| Formula | Space group | Functional | Remark | Result |
|---|---|---|---|---|
| (7 1 1) PbIr2S4 surface | Fd-3m, No. 227 | r2SCAN | may be polar | surface energy 0.64 J/m² |
| ZnAu2O4 | Fddd, No. 70 | r2SCAN | - | shear modulus 27 GPa; Young's modulus 74 GPa |